Calculated properties

| crystal | system | theory | remark | result |
|---|---|---|---|---|
| reaction Ni(Me-amd)2* + H* → Ni(Me-amd)* + HMe-amd* on Al-terminated NiAl(100) | HMe-amd: N,N'-dimethylacetamidine, Me-amd: N,N'-dimethylacetamidinate | harmonic transition-state theory on optB88-vdW//rev-vdW-DF2 | the same calculation in rev-vdW-DF2 missed its lab check on barriers; a lower path, on which other bonds change too, may exist; the barrier may be far too high, as the path may not begin at the reactant's lowest pose | log10 of the forward reaction rate per site in s⁻¹ at unit coverages and 200 °C -5.0; log10 of the forward reaction rate per site in s⁻¹ at unit coverages and 300 °C -1.8; log10 of the forward reaction rate per site in s⁻¹ at unit coverages and 400 °C 0.4; log10 of the backward rate constant in site⁻¹ s⁻¹ at 300 °C and unit coverages -5.3 |
| reaction Al(dmap)* → Al* + dmap* on Al/Cu-terminated θ-CuAl2(101) | dmap: 1-dimethylamino-2-propoxide | harmonic transition-state theory on r²SCAN+rVV10//rev-vdW-DF2 | the same calculation in rev-vdW-DF2 missed its lab check on barriers; the saddle has no imaginary mode on a rigid slab | log10 k_fwd (s⁻¹) at 200 °C 0.7; log10 k_fwd (s⁻¹) at 300 °C 2.9; log10 k_fwd (s⁻¹) at 400 °C 4.4; log10 of the backward rate constant in site⁻¹ s⁻¹ at 300 °C and unit coverages 7.0 |
| the reaction Ni(CH2CHCH2)(Cp)* → Ni(cyclo[CCHCHCHCH])(CH2CHCH2)* + H* on Si-terminated NiSi2(111) precovered with 5.2 H per nm² | 1.15 nm² cell | harmonic transition-state theory on r²SCAN+rVV10//rev-vdW-DF2 | the same calculation in rev-vdW-DF2 missed its lab check on clean surfaces' barriers; DFT didn't follow the whole path; may be too fast, as any rise to the separated fragments isn't counted | log10 k_fwd (s⁻¹) at 200 °C 5.0; log10 k_fwd (s⁻¹) at 300 °C 6.5; log10 k_fwd (s⁻¹) at 400 °C 7.6; log10 of the reactive sticking coefficient at 300 °C, neglecting site blocking by the layer 0.0 |
| CCHC(O)O* → CCHCO* + O* on Pt(111) | - | harmonic transition-state theory on RPBE//rev-vdW-DF2 | - | log10 k_fwd (s⁻¹) at 200 °C -4.0; log10 k_fwd (s⁻¹) at 300 °C -1.0; log10 k_fwd (s⁻¹) at 400 °C 1.1; log10 of the backward rate constant in site⁻¹ s⁻¹ at 300 °C and unit coverages 3.5 |
| reaction MoO2(acac)2* → MoO(acac)2* + O* on Mo(110) precovered with 9.1 NH per nm² | 1.75 nm² cell, acac: acetylacetonate | harmonic transition-state theory on optB88-vdW//rev-vdW-DF2 | the same calculation in rev-vdW-DF2 missed its lab check on clean surfaces' barriers; the layer rearranges into a higher form than its reference, and a lower one may exist; the layer has a lower arrangement that the search missed; the barrier may be too high, as the path starts above the reactants' lowest state; may be too fast, as any rise to the separated fragments isn't counted | log10 k_fwd (s⁻¹) at 200 °C -11.4; log10 k_fwd (s⁻¹) at 300 °C -7.1; log10 k_fwd (s⁻¹) at 400 °C -4.0 |
| reaction Ru(dmbd)(CO)3* → Ru(CH3C(CH2)C(CH2)CH2)(CO)3* + H* on Al-terminated RuAl(100) precovered with 16.1 H per nm² | 1.61 nm² cell, dmbd: 2,3-dimethylbutadiene | harmonic transition-state theory on rev-vdW-DF2 | this method missed its lab check on clean surfaces' barriers; may be too fast, as any rise to the separated fragments isn't counted | log10 k_fwd (s⁻¹) at 200 °C 5.4; log10 k_fwd (s⁻¹) at 300 °C 6.6; log10 k_fwd (s⁻¹) at 400 °C 7.5; log10 of the reactive sticking coefficient at 300 °C, neglecting site blocking by the layer 0.0 |
| H elimination from adsorbed Si2H6 to adsorbed SiH3SiH2 on Si-terminated CoSi2(111) carrying 2.7 Cp/nm² | 1.49 nm² of surface per periodic cell | harmonic transition-state theory on rev-vdW-DF2 | this method missed its lab check on clean surfaces' barriers; the barrier may be far too high, as the path may not begin at the reactant's lowest pose; the layer rearranges into a higher form than its reference, and a lower one may exist; the search may have missed a lower arrangement of the layer; DFT didn't follow the whole path | log10 k_fwd (s⁻¹) at 200 °C 4.2; log10 k_fwd (s⁻¹) at 300 °C 5.5; log10 k_fwd (s⁻¹) at 400 °C 6.4; log10 of the reactive sticking coefficient at 300 °C, neglecting site blocking by the layer -6.7 |
| the reaction RhCl(PF3)2* → RhCl(PF3)* + PF3* on Rh(111) precovered with 15.9 Zn per nm² | 1.57 nm² cell | harmonic transition-state theory on RPBE//rev-vdW-DF2 | it may split as it lands; no saddle was found on the path; may be too fast, as any rise to the separated fragments isn't counted | log10 k_fwd (s⁻¹) at 200 °C 4.6; log10 k_fwd (s⁻¹) at 300 °C 6.5; log10 k_fwd (s⁻¹) at 400 °C 7.9 |